When the etch step (*O)ZrF3 + HF(g) → *OH + ZrF4(g) (HF breaking the last Zr-O back bond; once the site has reacted with 2 HF; Zr in place of the reacting Si atom; the site also has a dative bond to *OH) on α-cristobalite SiO₂ cut along the (101) plane and hydroxylated to 4.9 Q³ Si–OH groups per nm² (1.63 nm² cell) is calculated with rev-vdW-DF2//r²SCAN+rVV10 (remark: r2SCAN+rVV10 missed its lab check on barriers; the saddle may be that of another motion), the E_a (from the adsorbed state) is 0.71 eV, the E(TS) − E(separated reactants) is 0.17 eV, the reverse activation barrier measured from an intermediate state is 0.93 eV and the maximum energy increase from any state to any later state along the reaction path, counting desorption is 1.45 eV. We ran HSE06-D3(BJ)//r²SCAN+rVV10 with a CCSD(T) cluster correction on the reaction GeH3SiH3(g) + H* → SiH3* + GeH4(g) (exchange with a surface group; the molecule's Si atom gives one of its own H atoms to the leaving group, and takes the surface's) at a surface Si atom on H-covered Si(001)-2×1 (2.36 nm² cell) (remark: not checked against measurements; a lower path may exist) and found that its activation energy E_a measured from the adsorbed state is 2.27 eV, its ΔE‡ relative to separated reactants is 1.77 eV, its reverse barrier from the adsorbed products is 2.18 eV and its overall barrier height including desorption, max(E_j − E_i) over all states i and later states j is 2.27 eV. When the etch step (*Ge)2(*GeH)Ge• + COF2(g) → (*Ge)2(*GeH)GeF + COF(g) (the dangling bond taking F from COF2) on germanium (100) surface in the 2×1 reconstruction with one hydrogen atom at each end of every dimer (1.28 nm² cell) is calculated with rev-vdW-DF2//r²SCAN+rVV10 (remark: r2SCAN+rVV10 missed its lab check on barriers; semilocal DFT tends to lower or remove radicals' barriers), the E_a (from the adsorbed state) is 1.05 eV, the E(TS) − E(separated reactants) is 0.85 eV, the reverse barrier from the adsorbed products is 0.62 eV and the maximum energy increase from any state to any later state along the reaction path, counting desorption is 1.05 eV.